Simulation summary

LAK on r²SCAN geometries gives an In atom (neighbours O at 2.10, 2.11, 2.12, 2.14 and 2.23 Å; nearest metal Ga at 2.94 Å; 2.54 Å from the defect) at an O vacancy (charge +1; the missing O was bonded to 2 In, 1 Ga and 1 Zn; nearest metals Ga at 1.7 Å, Zn at 2.0 Å, In at 2.5 Å, In at 2.9 Å and Ga at 3.2 Å) in a-InGaZnO4 at a low density of 5.53 g/cm³ (remark: not checked against measurements; a learned potential made the glass; the isotropic part lacks core polarization; this form is never the stable one in HSE06) an isotropic ¹¹⁵In HFCC of 63.0 MHz, a smallest-magnitude eigenvalue of the In-115 hyperfine matrix of 53.0 MHz, a ¹¹⁵In hyperfine coupling tensor principal component (intermediate in magnitude) of 55.0 MHz and a ¹¹⁵In hyperfine interaction along the principal axis of strongest coupling of 80.0 MHz.